First-principles data

Q: What does HSE06 give for the (010) surface of Cu2Ni3Sn2 (Cm) (3.9 Å film)?
A: The computed energy band gap is 0.00 eV.